First-principles data

Al$_2$GaLaZn [I$\bar{4}$m2, No. 119]
functional: r²SCAN
unscreened Drude plasma energy: 3.63 eV
smallest principal value of unscreened ħω_p: 2.70 eV
lowest plasmon energy: 13.30 eV
α$_s$ (opaque sample): 37 %
luminous transmittance of a 10 nm thick film: 16 %
width of the hyperbolic region: 0.00 eV